Calculated properties

Formula, Space group, Method, Wavelength (dip in reflectance) [nm], Reflectance (dip in reflectance) [%]
Cu2F3, #44, r2SCAN+U, 500, 2
AgCuSe4, #13, r2SCAN, 650, 33
V4InC2P, #187, r2SCAN, 670, 49
Zr6NiAu2, P-62m, r2SCAN, 620, 55
Hf2MnRh, #123, r2SCAN, 630, 50
RbNbNiS3, P21/m, r2SCAN, 480, 26
ScRu2Ga, Fm-3m, r2SCAN, 600, 25
Zn2In2F7, C2/m, r2SCAN, 610, 8
HfZnGa, #194, r2SCAN, 430, 44
Zr6Rh5Zn, #71, r2SCAN, 440, 39
La3Al4Si2, #12, r2SCAN, 470, 43
Zr6Ru5Pd, #71, r2SCAN, 520, 45
La3Mg4Ge4, #71, r2SCAN, 630, 42
Fe3Co, #129, r2SCAN, 440, 50
BaIr2Zn5, #71, r2SCAN, 640, 55
Sr2MgAu3As4, #115, r2SCAN, 560, 37
Sc4Au3Ge, R-3m, r2SCAN, 600, 37
ZrIrSn, #216, r2SCAN, 450, 49
Zr4MnIr3, I4/mmm, r2SCAN, 410, 39
Mg3PdAg2, #164, r2SCAN, 530, 63
Nb6SbTe, #200, r2SCAN, 440, 56
Y2Cu4P5, I4/mmm, r2SCAN, 410, 33
Ti4WCo3, #123, r2SCAN, 600, 51
K2TlTeS, #11, r2SCAN+rVV10, 640, 16